## AgCoS2 in R-3m
r²SCAN results
average electron effective mass: 0.45 mₑ